DFT results

Formula  Space group  Case  Functional  Remark  Isotropic hyperfine parameter a for ¹⁸³W [MHz]
baddeleyite-type HfO2  -  Si-W pair (SiHf–WHf), charge -1, spin 1/2, about C1 symmetry, nucleus: W with 7 O at 2.04 to 2.18 Å, part of the defect and with the most spin  PBEsol on HSE06 geometries  transition-metal guests' couplings missed their lab check; may be spin-contaminated; much of the isotropic part may be the PAW potential's error; the PAW potential made test molecules' isotropic parts too large; the orbital term is left out, and may be large; the isotropic part lacks core polarization  -218
ordered Hf0.5Zr0.5O2  #7  W-H pair (W_Hf–H_i), polar orthorhombic phase, Hf and Zr in alternate (001) planes, charge +1, spin 1, about C1 symmetry, nucleus: W with 7 O at 2.03 to 2.21 Å and 1 H at 2.41 Å, part of the defect and with the most spin  PBEsol on HSE06 geometries  transition-metal guests' couplings missed their lab check; much of the isotropic part may be the PAW potential's error; the PAW potential made test molecules' isotropic parts too large; the orbital term is left out, and may be large; the isotropic part lacks core polarization  -116